Calculated properties

- ordered Hf₀.₅Zr₀.₅O₂ (Pc, no. 7), W substituting for Hf neighboring F substituting for O, polar orthorhombic phase, Hf and Zr in alternate (001) planes, charge -1, spin 1, on the O site with 2 Hf and 1 Zr at a mean 2.11 Å, about C1 symmetry, nucleus: O with 1 W at 2.05 Å, 1 Hf at 2.11 Å and 2 Zr at 2.13 to 2.22 Å, 2.05 Å from the atom with the most spin: r2SCAN on HSE06 geometries quadrupole coupling eQVzz/h of ¹⁷O -1.67 MHz, net spin on the atom (in its Voronoi cell) 0.065 electrons
- product complex of the gas-phase protolysis ReF₆ + CH₃CH(CH₃)OH → Re(CH₃CH(CH₃)O)F₅ + HF, calculated as a doublet: PBE0-D3(BJ)//ωB97X-D3(BJ) (remark: not checked against measurements; strong spin-orbit coupling is left out) enthalpy at 298 K relative to the separated reactants -87.4 kJ/mol
- monoclinic ZrO₂ (P2₁/c, no. 14), Hf substituting for Zr neighboring F substituting for O, charge 0, spin 1/2, on the O site with 3 Zr at a mean 2.09 Å, about C1 symmetry, nucleus: Zr with 7 O at 2.07 to 2.26 Å, 3.39 Å from the atom with the most spin: r2SCAN on HSE06 geometries (remark: hardly checked against measurements for such a metal; the orbital term is left out, and may be large; the isotropic part lacks core polarization; in a test radical the isotropic part was over 25% off the all-electron value) axial ⁹¹Zr hyperfine coupling b (A∥ = a + 2b) 1.13 MHz
- the reaction (CH3)2NNH2* → CH3N(CH2)NH2* + H* on Mo(110) precovered with 1.7 PhEt per nm², 1.75 nm² cell, PhEt: ethylbenzene: harmonic transition-state theory on optB88-vdW//rev-vdW-DF2 (remark: the same calculation in rev-vdW-DF2 missed its lab check on clean surfaces' barriers; the search may have missed a lower arrangement of the layer; any barrier to entering the layer is left out; may be too fast, as any rise to the separated fragments isn't counted) log10 of the reaction probability per collision from the gas (300 °C, if the layer doesn't block it) 0.0
- Ge•(Si₂Ge) dangling bond near the relaxed Si₀.₅Ge₀.₅(001)/SiO₂ boundary, 0.5 Å into the Si0.5Ge0.5 from interface 2, total charge 0, reaction: Ge• + H2O → Ge-OH + H: RPBE (remark: one path at one site in one model; the released atom ends up bonded, not free; not checked against measurements) forward barrier 1.10 eV, reverse barrier 0.71 eV, reaction energy (final less initial state) 0.39 eV
- reaction Sc(Me-amd)3* → Sc(Me-amd)2* + Me-amd* on Al/Sc-terminated Al3Sc(111) precovered with 2.5 CH3CH(CH2)CH3 per nm², 2.03 nm² cell, Me-amd: N,N'-dimethylacetamidinate: harmonic transition-state theory on rev-vdW-DF2 (remark: this method missed its lab check on clean surfaces' barriers; may be too fast, as any rise to the separated fragments isn't counted) log10 of the forward rate constant in s⁻¹ (200 °C) 1.6, log10 of the forward rate constant in s⁻¹ (300 °C) 3.6, log10 of the forward rate constant in s⁻¹ (400 °C) 5.0, log10 of the reaction probability per collision from the gas (300 °C, if the layer doesn't block it) -5.3
- surface reaction Si₃H₈_ad → SiH₃SiHSiH₃_ad + H_ad on Si-terminated MoSi₂(112) (tetragonal phase) in the presence of 5.6 coadsorbed I per nm², in-plane cell area 1.24 nm²: rev-vdW-DF2 (remark: this method missed its lab check on clean surfaces' barriers; the surface itself rearranges; the layer rearranges into a higher form than its reference, and a lower one may exist; the barrier may be far too high, as the path may not begin at the reactant's lowest pose; the search may have missed a lower arrangement of the layer) reverse activation barrier from the separately adsorbed products 1.24 eV
- the reaction SiH3Cl* → SiH2Cl* + H* on Co/Si-terminated CoSi(100) precovered with 0.6 iPr-dad per nm², 1.56 nm² cell, iPr-dad: 1,4-diisopropyl-1,4-diazabutadiene: RPBE//rev-vdW-DF2 (remark: not checked against measurements; it may split as it lands) reaction energy (each species adsorbed separately) -0.07 eV
- Co(tmeda)Cl₂ plus O₃ thermal ALD route to Co on Co(0001), precursor dosed first, doses: 10 Pa for 2 s then 100 Pa for 10 s, with 5 s purges, tmeda: tetramethylethylenediamine: a mean-field microkinetic model on optB88-vdW//rev-vdW-DF2 (worse than guessing on published processes) (remark: this model missed its lab check; the model has no sink for the precursor's carbon, so any that stays limits growth; no growth of Co, with solid C favoured; that may be false, as this functional puts deposition too far uphill) net Co growth per cycle (200 °C) 0.00 atoms/nm²
- a bilayer of α-In2Se3-type Al2Se3 (fourfold side down) in AbBcA CaAbC stacking, sites lettered from the bottom, anions in capitals: optB86b-vdW (remark: not checked against measurements; rough, as the gap is nearly or fully closed) electrostatic potential step (vacuum above minus below) -3320.8 mV, interlayer shear mode of rigid layers 12.6 cm-1, interlayer breathing mode of rigid layers 26.4 cm-1
- amorphous In-Ga-Zn oxide (In:Ga:Zn = 5:1:3), Zn atom (bonded to 4 O at 1.94 to 2.08 Å), defect-free, quenched sample 5: r2SCAN (remark: such values missed their lab check; a learned potential made the glass) quadrupole coupling C_Q of ⁶⁷Zn 40.6 MHz, field-gradient asymmetry η 0.14
- Hf1 O2 (Pca2₁, no. 29), Mg substituting for Hf, total magnetic moment 0 μB for q = 0 and 1 μB for q = -1: HSE06 (remark: one charge is never the lowest (negative U)) mass-weighted displacement ΔQ between the charge states (0/-1) 5.87 amu^½ Å, largest displacement of an atom between the charge states (0/-1) 0.94 Å
- amorphous In2O3, O atom (bonded to 4 In; 3.84 Å from the defect) at interstitial H (charge -1; as H on metal; nearest metals In at 1.9 Å, In at 2.0 Å, In at 2.8 Å, In at 3.3 Å and In at 3.6 Å): r2SCAN (remark: not checked against measurements; a learned potential made the glass; usually not the lowest form at this charge; without the cell's charged background, about 0.2 eV higher per unit of positive charge; with the core hole its sign may differ) initial-state O 1s binding-energy shift (relative to its element's mean in the defect-free film) -0.12 eV, initial-state O 1s binding-energy shift (relative to the same atom without the defect) -0.06 eV
- NiAl (Pm-3m), K migration by the vacancy mechanism, on Al's site, paired with a vacancy of Al: RPBE on r2SCAN geometries (remark: the same calculation in r2SCAN missed its lab check) activation energy of diffusion at a fixed vacancy concentration 1.29 eV
- adsorbate-free GaAs(110), etch step (*As)2(*AsH)GaBr → the surface without it + GaBr(g) (GaBr leaving; once the site has reacted with 1 HBr), simulation cell of 1.35 nm²: rev-vdW-DF2//r2SCAN+rVV10 (remark: not checked against measurements; a spin crossing wasn't calculated; a structure isn't fully relaxed; it's only for a move to another site; the saddle may be that of another motion) activation barrier 2.24 eV, reverse barrier (from the adsorbed products) 0.99 eV
- zircon-type HfSiO₄, Cu substituting for Hf, charge 0, spin 3/2, about Cs symmetry, nucleus: Cu with 6 O at 1.98 to 2.18 Å, part of the defect and with the most spin: HSE06 (remark: transition-metal guests' couplings missed their lab check; a lower, rearranged state exists; the ground state is unsure; much of the isotropic part may be the PAW potential's error; the orbital term is left out, and may be large) principal ⁶³Cu hyperfine value (smallest in size) -145 MHz, principal ⁶³Cu hyperfine value (middle in size) -188 MHz, principal ⁶³Cu hyperfine value (largest in size) -209 MHz, core-polarization part of the isotropic ⁶³Cu hyperfine coupling -112 MHz
- a 4-layer stack of MoSi2N4 in AbBcBbA CaAbAaC AbBcBbA BcCaCcB stacking, sites lettered from the bottom, anions in capitals: optB86b-vdW (remark: not checked against measurements; this method probably binds layers somewhat too strongly) interlayer binding energy (per interface) 26.88 meV/Å²
- bare InAs(001)-β2(2×4), reaction H2O(g) → OH* + H* (dissociative adsorption; OH goes to the In atom and H to the As atom) at a threefold atom at the trench's edge and the dimer atom that it bears (bare In and bare As), A = 2.96 nm² per surface cell: HSE06-D3(BJ)//r2SCAN+rVV10 (remark: r2SCAN+rVV10 missed its lab check on barriers) activation barrier (from the adsorbed state) 1.46 eV, transition-state energy (relative to the separated reactants) 0.69 eV, reverse barrier 0.82 eV
- a-InZnO (In:Zn = 2:1), O atom (neighbours In at 2.02 Å (which has 4 O), In at 2.08 Å (5 O), In at 2.32 Å (6 O), In at 2.44 Å (6 O); 2.48 Å from the defect) at an O vacancy (charge +2; the missing O was bonded to 3 In; nearest metals In at 2.3 Å, In at 2.3 Å, In at 2.4 Å, Zn at 3.1 Å and In at 3.6 Å): r2SCAN (remark: not checked against measurements; a learned potential made the glass; without the cell's charged background, about 0.2 eV higher per unit of positive charge; with the core hole its sign may differ) initial-state O 1s binding-energy shift (relative to its element's mean in the defect-free film) 0.75 eV, initial-state O 1s binding-energy shift (relative to the same atom without the defect) 0.79 eV
- free sheet of graphene, one impact of a neutral 50 eV Ar atom, incident along the normal, on a line that passes 0.76 Å from C at the top and 0.86 Å from C at the top, slab at 0 K: PBEsol on r2SCAN geometries (remark: not checked against measurements; one trajectory, not a mean) lasting energy change (of the relaxed slab and whatever left it, at rest, over the untouched slab and the free projectile) 10.59 eV
- amorphous In-Ga-Zn-O (In:Ga:Zn = 1:4:1), Ga atom (bonded to 6 O; 3.02 Å from the defect) at interstitial H (charge +1; as a hydroxyl; nearest metals Ga at 2.3 Å, Ga at 2.4 Å, Ga at 2.7 Å, Ga at 3.0 Å and Ga at 3.0 Å): r2SCAN (remark: such values missed their lab check; a learned potential made the glass) quadrupole coupling C_Q of ⁷¹Ga -25.0 MHz, field-gradient asymmetry η 0.12
- the reaction Al(Me-amd)(C2H5)* → Al(C2H5)* + Me-amd* on Al/Ru-terminated RuAl(110), Me-amd: N,N'-dimethylacetamidinate: r2SCAN+rVV10//rev-vdW-DF2 (remark: this method puts whole depositions too far uphill; the slab's lower magnetic state isn't used) reaction energy (each species adsorbed separately) 0.02 eV
- bare β-Si3N4(0001), C atom (bonded to 3 H and C; 2.3 Å above the adsorbate-free surface's top heavy atom) of intact adsorbed SiH2(NEt2)2, coverage 0.67 per nm²: r2SCAN+rVV10 (remark: the surface is metastable, as it has a lower form; partly dissociated, with a bond stretched by over 18%; at best metastable, as a reacted form is lower) bond length C-H 1.09 Å, bond length C-C 1.52 Å
- zinc-blende BN, H interstitial neighboring a N vacancy defect, charge +1, spin 1/2, about C3v symmetry, nucleus: B with 1 H at 1.22 Å and 3 N at 1.54 Å, 1.22 Å from the atom with the most spin: HSE06 (remark: in a test radical the isotropic part was over 25% off the all-electron value) principal ¹¹B hyperfine value (smallest in size) 121 MHz, principal ¹¹B hyperfine value (middle in size) 121 MHz, principal ¹¹B hyperfine value (largest in size) 179 MHz, core-polarization part of the isotropic ¹¹B hyperfine coupling -21.7 MHz